Simulation summary

With transition-state theory on HSE06-D3(BJ)//r2SCAN+rVV10, we obtain for the reaction O-[C2H6ClSi]* + Hf(NMe2)4 → O-Hf(NMe2)3* + [C2H6ClSi]NMe2 (Hf(NMe2)4 = tetrakis(dimethylamido)hafnium) at a full inhibitor layer of dichlorodimethylsilane (bound by SiMe2Cl2 + H* → SiC2H6Cl* + HCl; 3.3 per nm²) on amorphous HfO₂ surface bearing 6.7 OH groups per nm² (1.19 nm² cell, gas at 10 Pa) (remark: not checked against measurements; a higher saddle may lie on the way; an unconfirmed saddle; one patch of a glass that a learned potential made; other bonds change too; the separated products may be too high; with estimated vibrations) a lg(r_net / s⁻¹) per site, competing pathways excluded, T = 150 °C of -16.1, a lg(r_net / s⁻¹) per site, competing pathways excluded, T = 250 °C of -13.8 and a lg(r_net / s⁻¹) per site, competing pathways excluded, T = 350 °C of -12.3.